Simulation summary

At the RPBE + transition-state theory with a kT/h prefactor level, an ordinary Ge-O bond near the interface of GeO2 with Ge(001) (1.4 Å into the amorphous GeO2 from interface 1, total charge 0, reaction: among the atoms of Ge-O + H2O, a step that breaks Ge-O and O-H and forms Ge-O and O-H) (remark: one path at one site in one model; a more direct path may be much lower; more than one step, with one saddle converged; not checked against measurements) shows a log10 of the ZPE-corrected forward rate constant in s⁻¹ at 125 °C of 3.9, a log10 of the ZPE-corrected forward rate constant in s⁻¹ at 400 °C of 7.8, a log10(k_rev/s⁻¹) with zero-point energy correction at 125 °C of 9.6 and a log10(k_rev/s⁻¹) with zero-point energy correction at 400 °C of 11.2.

At the r²SCAN + transition-state theory with a kT/h prefactor level, three-coordinated Si defect (2 × Si, 1 × O neighbors) near the interface of Si(001) with HfSiO4 (0.7 Å into the Si from interface 1, the upper (001) face of Si against HfSiO4, total charge 0, reaction: Si-H → H in one of that atom's back bonds) (remark: one path at one site in one model; the same calculation in HSE06 missed its lab check) shows a log10 of the ZPE-corrected forward rate constant in s⁻¹ at 125 °C of -11.4 and a log10 of the ZPE-corrected forward rate constant in s⁻¹ at 400 °C of -1.2.

According to r²SCAN+rVV10 + transition-state theory with a kT/h prefactor, a regular Hf-O bond near the interface of HfO2 on Si(001) (1.7 Å into the amorphous HfO2 from interface 1, the upper (001) face of Si against HfO2, total charge 0, reaction: among the atoms of Hf-O + H2O, a step that breaks Si-O, Hf-O and O-H and forms Si-O, Si-O and O-H) (remark: one path at one site in one model; a more direct path may be much lower; more than one step, with one saddle converged; not checked against measurements) has a log10 of the ZPE-corrected forward rate constant in s⁻¹ at 125 °C of -5.8 and a log10 of the ZPE-corrected forward rate constant in s⁻¹ at 400 °C of 2.1.

At the r²SCAN + transition-state theory with a kT/h prefactor level, a non-defective Al-O bond near the Al2O3-on-Si(001) interface (1.8 Å into the amorphous Al2O3 from interface 1, the upper (001) face of Si against Al2O3, total charge 0, reaction: Al-O + H2 → Al-H + H-O) (remark: one path at one site in one model; not checked against measurements) shows a log10 of the ZPE-corrected forward rate constant in s⁻¹ at 125 °C of -5.8, a log10 of the ZPE-corrected forward rate constant in s⁻¹ at 400 °C of 2.1, a log10(k_rev/s⁻¹) with zero-point energy correction at 125 °C of 8.2 and a log10(k_rev/s⁻¹) with zero-point energy correction at 400 °C of 10.4.

According to RPBE + transition-state theory with a kT/h prefactor, an ordinary Si-O bond near the interface of SiO2 with Si(001) (0.7 Å into the amorphous SiO2 from interface 1, total charge 0, reaction: Si-O + NH3 → Si-NH2 + H-O) (remark: one path at one site in one model; the bonds that change differ from those named; more than one step, with one saddle converged; not checked against measurements) has a log10 of the ZPE-corrected forward rate constant in s⁻¹ at 125 °C of -19.6, a log10 of the ZPE-corrected forward rate constant in s⁻¹ at 400 °C of -6.1, a log10(k_rev/s⁻¹) with zero-point energy correction at 125 °C of 2.2 and a log10(k_rev/s⁻¹) with zero-point energy correction at 400 °C of 6.8.

According to r²SCAN+rVV10 + transition-state theory with a kT/h prefactor, a Si dangling bond back-bonded to three C atoms near the interface of SiO2 on the polar faces of 4H-SiC (model 3) (0.6 Å into the 4H-SiC from interface 1, the Si face, (0001), of 4H-SiC against SiO2, total charge 0, reaction: Si• + HCl → Si-Cl + H) (remark: one path at one site in one model; the released atom ends up bonded, not free; not checked against measurements) has a log10 of the ZPE-corrected forward rate constant in s⁻¹ at 125 °C of 6.5, a log10 of the ZPE-corrected forward rate constant in s⁻¹ at 400 °C of 9.4, a log10(k_rev/s⁻¹) with zero-point energy correction at 125 °C of -23.1 and a log10(k_rev/s⁻¹) with zero-point energy correction at 400 °C of -8.1.

At the r²SCAN+rVV10 + transition-state theory with a kT/h prefactor level, a regular Si-O bond near the interface of crystalline monoclinic HfO2(001) on amorphous SiO2 (0.6 Å into the amorphous SiO2 from interface 2, total charge 0, reaction: Si-O + H2 → Si-H + H-O) (remark: one path at one site in one model; the bonds that change differ from those named; not checked against measurements) shows a log10 of the ZPE-corrected forward rate constant in s⁻¹ at 125 °C of -27.2, a log10 of the ZPE-corrected forward rate constant in s⁻¹ at 400 °C of -10.6, a log10(k_rev/s⁻¹) with zero-point energy correction at 125 °C of 3.3 and a log10(k_rev/s⁻¹) with zero-point energy correction at 400 °C of 7.5.

At the HSE06 + transition-state theory with a kT/h prefactor level, oxygen vacancy near the Al2O3/Al0.25Ga0.75N(0001) interface (1.1 Å into the amorphous Al2O3 from interface 1, the Ga face, (0001), of Al0.25Ga0.75N against Al2O3, total charge 0, reaction: the O vacancy + H2 → 2 H on its cations) (remark: one path at one site in one model; not checked against measurements) shows a log10 of the ZPE-corrected forward rate constant in s⁻¹ at 125 °C of 10.4, a log10 of the ZPE-corrected forward rate constant in s⁻¹ at 400 °C of 11.6, a log10(k_rev/s⁻¹) with zero-point energy correction at 125 °C of -14.3 and a log10(k_rev/s⁻¹) with zero-point energy correction at 400 °C of -2.9.

According to RPBE + transition-state theory with a kT/h prefactor, an O vacancy near the interface of amorphous La2O3 on amorphous SiO2 (5.9 Å into the amorphous SiO2 from interface 1, total charge 0, reaction: Si-Si + H2O → Si-OH + H-Si) (remark: one path at one site in one model; not checked against measurements) has a log10 of the ZPE-corrected forward rate constant in s⁻¹ at 125 °C of -0.7, a log10 of the ZPE-corrected forward rate constant in s⁻¹ at 400 °C of 5.1, a log10(k_rev/s⁻¹) with zero-point energy correction at 125 °C of -13.3 and a log10(k_rev/s⁻¹) with zero-point energy correction at 400 °C of -2.4.

According to r²SCAN+rVV10 + transition-state theory with a kT/h prefactor, an O vacancy near the interface of Al2SiO5 on GaN(0001) (5.0 Å into the amorphous Al2SiO5 from interface 1, the Ga face, (0001), of GaN against Al2SiO5, total charge 0, reaction: the O vacancy + H2 → 2 H on its cations) (remark: one path at one site in one model; may include a change elsewhere in the stack; not checked against measurements) has a log10 of the ZPE-corrected forward rate constant in s⁻¹ at 125 °C of -8.9, a log10 of the ZPE-corrected forward rate constant in s⁻¹ at 400 °C of 0.3, a log10(k_rev/s⁻¹) with zero-point energy correction at 125 °C of -15.9 and a log10(k_rev/s⁻¹) with zero-point energy correction at 400 °C of -3.9.

According to r²SCAN+rVV10 + transition-state theory with a kT/h prefactor, a Ga dangling bond (backed by three N) near the interface of HfO2 on GaN(0001) (0.7 Å into the GaN from interface 1, the Ga face, (0001), of GaN against HfO2, total charge 0, reaction: Ga-H + HF → Ga-F + H2) (remark: one path at one site in one model; not checked against measurements) has a log10 of the ZPE-corrected forward rate constant in s⁻¹ at 125 °C of 3.9, a log10 of the ZPE-corrected forward rate constant in s⁻¹ at 400 °C of 7.8, a log10(k_rev/s⁻¹) with zero-point energy correction at 125 °C of -2.5 and a log10(k_rev/s⁻¹) with zero-point energy correction at 400 °C of 4.0.

At the HSE06 + transition-state theory with a kT/h prefactor level, a regular O atom near the interface of SiO2 on Si0.75Ge0.25(001) strained to Si (0.2 Å into the Si0.75Ge0.25 from interface 2, total charge +1, reaction: H in a bond of the channel → H on the interface's O) (remark: one path at one site in one model; more than one step, with one saddle converged; not checked against measurements) shows a log10 of the ZPE-corrected forward rate constant in s⁻¹ at 125 °C of -5.8, a log10 of the ZPE-corrected forward rate constant in s⁻¹ at 400 °C of 2.1, a log10(k_rev/s⁻¹) with zero-point energy correction at 125 °C of -5.1 and a log10(k_rev/s⁻¹) with zero-point energy correction at 400 °C of 2.5.